DFT results

CHGNet 0.3.0 (machine-learned potential) run on Na2Zn2O3 [P21/c, monoclinic], (100)-plane biaxial strain: -1.2% finished: energy relative to the unstrained structure = 1.087 meV per atom, avg. in-plane stress (+ = tension) = -1.103 GPa